Calculated properties

## Zn-doped cubic BN (F-43m) with 1.56% of the B sites substituted (1.3×10²¹ cm⁻³), periodic dopants in charge state q = 0, undoped lattice parameters from r2SCAN, w/o SOC
r2SCAN results
remark: not checked against measurements; its carriers are neither clearly free nor bound; the valence band edge is ill-defined
computed mean energy of the minority-spin impurity band in the gap (above the valence band edge): 0.31 eV
computed bottom of the minority-spin impurity band in the gap (above the valence band edge): 0.19 eV
computed top of the minority-spin impurity band in the gap (above the valence band edge): 0.44 eV
filling of the minority-spin impurity band in the gap: 52 %
share on Zn of the minority-spin impurity band in the gap: 18 %
share on Zn's neighbors of the minority-spin impurity band in the gap: 37 %

## F-43m SiGe host with cadmium incorporated at 1.56% of the silicon lattice positions (3.7×10²⁰ cm⁻³), ordered-alloy model without spin-orbit coupling, periodic arrangement of neutral dopant atoms, undoped bulk r2SCAN cell dimensions
TASK on r2SCAN geometries results
remark: not checked against measurements; its carriers are neither clearly free nor bound; the valence band edge is ill-defined
computed mean energy of the minority-spin impurity band in the gap (above the valence band edge): 0.12 eV
computed bottom of the minority-spin impurity band in the gap (above the valence band edge): -0.04 eV
computed top of the minority-spin impurity band in the gap (above the valence band edge): 0.32 eV
filling of the minority-spin impurity band in the gap: 38 %
share on Cd of the minority-spin impurity band in the gap: 12 %
share on Cd's neighbors of the minority-spin impurity band in the gap: 30 %